Calculations on Ba2Se2S (P-1) with PET-OMat-S (machine-learned potential) (remark: doubtful: the cell and its end members may not have kept one structure) yield an alloy formation enthalpy from the P-1 parent compounds Ba2Se3 and Ba2S3 of 27.72 meV per atom.